Q: What does r2SCAN give for Ni(Cu) (q = 0) in Ni2CuAl3 (space group P4mm, #99) (supercell of 24 atoms)?
A: The N(E) within ~0.4 eV of EF is 0.353 states/eV per atom.

Q: What does PBEsol give for Ba(Sr) in cubic Laves phase SrAl2 (Ba doping level: 25%)?
A: The N(E) within ~0.4 eV of EF is 0.519 states/eV per atom.

Q: What does r2SCAN give for Nb substituting for W (site 2 of 2) in WN (space group P63/mmc) (1 in 16)?
A: The N(E) within ~0.4 eV of EF is 0.307 states/eV per atom.

Q: What does PBEsol give for MgGeFe4O8 (space group F-43m, #216)?
A: The N(E) within ~0.4 eV of EF is 0.451 states/eV per atom, the spin polarisation in the vicinity of the Fermi level is -68.53 % and the maximum site-projected spin moment is 3.574 μB.